Computed values

Q: What does r²SCAN give for orthorhombic Mn3FeSiAs in Pmm2?
A: The E_f is -0.3 eV/atom.

Task: estimate the r2SCAN+U result for PbMn4O5 in R-3m.
Answer: E_f -1.7 eV/atom

Task: estimate the r²SCAN result for trigonal Li3PtH6 (lithium platinum hydride) in P-3m1.
Answer: E_f -0.4 eV/atom

Task: estimate the r²SCAN result for tetragonal Mn2Ni4Al2H (manganese nickel aluminum hydride) in P4mm.
Answer: E_f -0.4 eV/atom

Q: What does GGA-PBE give for cubic CaCoH3 (calcium cobalt hydride) in Pm-3m?
A: The E_f is -0.4 eV/atom.

Q: What does r²SCAN give for hexagonal K-Ni-In compound KNi2In9 in P6/mmm?
A: The E_f is -0.2 eV/atom.

Task: estimate the GGA-PBE result for monoclinic KSmGeSe4 in P21.
Answer: E_f -1.1 eV/atom

Q: What does optB86b-vdW give for P in R-3m?
A: The E_f is 0.2 eV/atom.
In experiments on P (red), the formation enthalpy is -17.6 kJ/mol (298.15 K).

Q: What does GGA-PBE give for cubic Mg-Ag-Zn compound MgAg2Zn in Fm-3m?
A: The E_f is -0.2 eV/atom.

Task: estimate the r²SCAN result for orthorhombic RbLi2YF6 (rubidium lithium yttrium fluoride) in Pmc21.
Answer: E_f -3.6 eV/atom

Task: estimate the r2SCAN+rVV10 result for rhombohedral SrZnOSe in R3m.
Answer: E_f -2.0 eV/atom

Q: What does r²SCAN give for tetragonal LuYTaVO8 in I-4?
A: The E_f is -3.4 eV/atom.

Q: What does r²SCAN give for orthorhombic La2PtSi2 (lanthanum platinum silicide) in Cmcm?
A: The E_f is -1.0 eV/atom.

Task: estimate the r2SCANh result for orthorhombic K2NiP2 (potassium nickel phosphide) in Cmcm.
Answer: E_f -0.6 eV/atom

Task: estimate the r2SCAN+rVV10 result for Mg2ZrI6 in P21/m.
Answer: E_f -1.1 eV/atom

Task: estimate the r²SCAN result for rhombohedral HoZrN2 (holmium zirconium nitride) in R-3m.
Answer: E_f -2.0 eV/atom